First-principles data

| Compound | Symmetry | Case | Method | Remark | Result |
|---|---|---|---|---|---|
| GeS2 | P21/c | - | r²SCAN+D3(BJ) | doubtful | hole eff. mass (directional harmonic avg.) 0.808 m₀ |
| Al7As4Sb3 | R3 | +0.8% uniaxial strain along [0001] | r²SCAN | - | hole eff. mass (directional harmonic avg.) 0.256 m₀; strain energy per atom 0.608 meV/atom; uniaxial stress σ (positive in tension) 0.955 GPa |
| Sb4Ta2O11 | P-1 | - | PBEsol | doubtful | hole eff. mass (directional harmonic avg.) 3.094 m₀ |
| ThZrTiO6 | Cm | +0.8% uniaxial strain parallel to [100] | r²SCAN+rVV10 | doubtful | hole eff. mass (directional harmonic avg.) 1.544 m₀ |
| InGa4AlN6 | Pmm2 | - | PBEsol | - | hole eff. mass (directional harmonic avg.) 0.417 m₀; median of the energy distribution of optical transitions 6.926 eV |
| InGeP | P3m1 | on the lattice of AlGeP | PBEsol | - | hole eff. mass (directional harmonic avg.) 0.126 m₀; median of the energy distribution of optical transitions 3.990 eV |
| C5FeO5 | C2/c | under 0.5 GPa | rVV10 | doubtful | hole eff. mass (directional harmonic avg.) 5.545 m₀ |
| LaBi2O4Cl | P4/mmm | +0.5% (001) biaxial strain | r²SCAN | - | hole eff. mass (directional harmonic avg.) 1.072 m₀; median of the energy distribution of optical transitions 6.655 eV; strain energy per atom 0.488 meV/atom; mean in-plane stress (negative in compression) 1.073 GPa |
| Se3Te2 | Cc | +3.6% equibiaxial strain in (001), other strain components zero | rev-vdW-DF2 | - | hole eff. mass (directional harmonic avg.) 0.807 m₀; strain energy per atom 3.977 meV/atom; mean in-plane stress (negative in compression) 0.507 GPa |
| C6H6BrN | P21/m | at 6 GPa | r²SCAN+D3(BJ) | doubtful | hole eff. mass (directional harmonic avg.) 2.580 m₀ |
| K2SnBr6 | I4/m | lattice fixed to that of K2GeBr6 | HSE06 | doubtful | hole eff. mass (directional harmonic avg.) 1.423 m₀ |
| BaPbTi2O6 | Pmm2 | on the lattice of BaPbSn2O6 | TPSS | - | hole eff. mass (directional harmonic avg.) 1.117 m₀ |
| CsNa2As | R-3m | - | PBEsol+D3 | doubtful: the gap is so narrow that the bands may be inverted | hole eff. mass (directional harmonic avg.) 0.156 m₀ |
| NaNbS2 | P-6m2 | -3% equibiaxial strain in (0001), other strain components zero | r²SCAN | - | hole eff. mass (directional harmonic avg.) 0.705 m₀; strain energy per atom 24.32 meV/atom; mean in-plane stress (negative in compression) -7.691 GPa |
| WSI4 | P-1 | - | rev-vdW-DF2 | doubtful | hole eff. mass (directional harmonic avg.) 0.982 m₀ |
| C10H8N6 | P21 | under 0.5 GPa | HISS | doubtful | hole eff. mass (directional harmonic avg.) 8.859 m₀ |